## WMo (R3), neutral W-on-Mo antisite (14-fold site), 32-atom cell
r2SCAN results
density of states within about 0.4 eV of the Fermi level: 0.478 states/eV per atom